DFT results

formula & symmetry & case & theory & remark & result \\
\hline
CsCl-type MgPd & #221 & -1% equibiaxial strain in (001) & r2SCAN & - & bulk resistivity × MFP, c direction 8.397 10⁻¹⁶ Ω m²; average in-plane stress (tensile positive) 1.305 GPa \\
YAl$_2$Si$_2$ & #164 & - & PBEsol & - & bulk resistivity × MFP, c direction 95.07 10⁻¹⁶ Ω m² \\
Ag$_2$H & #164 & - & r2SCAN & - & bulk resistivity × MFP, c direction 12.69 10⁻¹⁶ Ω m² \\
Pd$_2$AuInSn & #156 & - & r2SCAN & - & bulk resistivity × MFP, c direction 14.11 10⁻¹⁶ Ω m² \\
hcp La & - & at 8 gigapascals & r2SCAN & - & bulk resistivity × MFP, c direction 5.707 10⁻¹⁶ Ω m² \\
Nb$_2$HfCN$_2$ & #139 & - & PBEsol & - & bulk resistivity × MFP, c direction 6.512 10⁻¹⁶ Ω m² \\
NaSnSi & #129 & lattice fixed to that of NaAlSi & PBEsol & - & bulk resistivity × MFP, c direction 21.20 10⁻¹⁶ Ω m² \\
Zr$_2$Ir & #140 & - & PBEsol & - & bulk resistivity × MFP, c direction 11.04 10⁻¹⁶ Ω m² \\
CsCl-type ZrRu & - & +3% equibiaxial strain in (001) & PBEsol & - & bulk resistivity × MFP, c direction 16.71 10⁻¹⁶ Ω m²; ΔE vs. the undeformed cell 34.49 meV per atom; average in-plane stress (tensile positive) 10.81 GPa \\
LaRu$_2$Ge$_2$ & #139 & - & r2SCAN & - & bulk resistivity × MFP, c direction 10.42 10⁻¹⁶ Ω m² \\
CaPt$_5$ & #191 & - & r2SCAN & - & bulk resistivity × MFP, c direction 8.618 10⁻¹⁶ Ω m² \\
ZrS & #129 & - & PBEsol & - & bulk resistivity × MFP, c direction 20.22 10⁻¹⁶ Ω m² \\
Ti$_2$ZrC$_3$ & #164 & - & r2SCAN & - & bulk resistivity × MFP, c direction 22.84 10⁻¹⁶ Ω m² \\
MoSi2C3 & P3m1 & - & r2SCAN & - & bulk resistivity × MFP, c direction 122.6 10⁻¹⁶ Ω m² \\
Ti$_2$WRu$_3$ & #123 & - & r2SCAN & - & bulk resistivity × MFP, c direction 14.84 10⁻¹⁶ Ω m² \\
TaGeSi & #129 & - & r2SCAN & - & bulk resistivity × MFP, c direction 17.31 10⁻¹⁶ Ω m² \\
C15 ZrZn2 & Fd-3m & -3% uniaxial strain along [001], other dimensions held & PBEsol & - & bulk resistivity × MFP, c direction 9.894 10⁻¹⁶ Ω m²; ΔE vs. the undeformed cell 9.304 meV per atom; σ (uniaxial, tension positive) -6.567 GPa \\
Al$_3$N$_2$Sb & #156 & - & r²SCAN+D3(BJ) & - & bulk resistivity × MFP, c direction 171.4 10⁻¹⁶ Ω m² \\
Ru2GeSi & P4/mmm & - & PBEsol & - & bulk resistivity × MFP, c direction 17.89 10⁻¹⁶ Ω m²; isotropic Poisson ratio (VRH) 0.323; isotropic aggregate V$_P$ 6.361 km s⁻¹; transverse acoustic velocity v$_T$ in polycrystalline form 3.253 km s⁻¹; Θ$_D$ (elastic) 462.5 K; Fermi velocity averaged over the Fermi surface 8.493 10⁵ m/s \\
Li$_3$Ga$_2$ & #166 & - & PBEsol & - & bulk resistivity × MFP, c direction 17.90 10⁻¹⁶ Ω m² \\
YC$_2$ & #191 & lattice fixed to that of YB$_2$ & r²SCAN+SOC & - & bulk resistivity × MFP, c direction 12.63 10⁻¹⁶ Ω m² \\
B2 CoAl & #221 & -1.6% equibiaxial strain in (001) & PBEsol & doubtful & bulk resistivity × MFP, c direction 10.80 10⁻¹⁶ Ω m² \\
Hf2NbCN2 & P3m1 & on the lattice of Hf2ZrCN2 & r2SCAN & - & bulk resistivity × MFP, c direction 17.45 10⁻¹⁶ Ω m² \\
NiCuAl & #107 & - & PBEsol & - & bulk resistivity × MFP, c direction 7.860 10⁻¹⁶ Ω m² \\
RbN$_2$ & #139 & - & PBEsol & - & bulk resistivity × MFP, c direction 10.78 10⁻¹⁶ Ω m² \\
LuCu2Si2 & I4/mmm & - & r2SCAN & - & bulk resistivity × MFP, c direction 18.78 10⁻¹⁶ Ω m² \\
rock-salt ZrC & Fm-3m & +2.25% biaxial strain in the (001) plane, other dimensions held & r2SCAN & - & bulk resistivity × MFP, c direction 34.09 10⁻¹⁶ Ω m²; ΔE vs. the undeformed cell 22.29 meV per atom; average in-plane stress (tensile positive) 11.42 GPa \\
γ-MoC & - & - & r2SCAN & - & bulk resistivity × MFP, c direction 20.10 10⁻¹⁶ Ω m² \\
Au$_5$Sn & #155 & under uniaxial strain of +2.4% in the [0001] direction, other dimensions fixed & PBEsol & - & bulk resistivity × MFP, c direction 20.49 10⁻¹⁶ Ω m²; σ (uniaxial, tension positive) 4.335 GPa \\
LaAl$_2$Ge$_2$ & #164 & under uniaxial strain of +2% in the [0001] direction, other dimensions fixed & r2SCAN & - & bulk resistivity × MFP, c direction 68.35 10⁻¹⁶ Ω m²; ΔE vs. the undeformed cell 3.647 meV per atom; σ (uniaxial, tension positive) 2.482 GPa \\
LaIrSi$_3$ & #107 & - & PBEsol & - & bulk resistivity × MFP, c direction 18.67 10⁻¹⁶ Ω m² \\
TiVSi$_2$ & #123 & - & PBEsol & - & bulk resistivity × MFP, c direction 11.08 10⁻¹⁶ Ω m² \\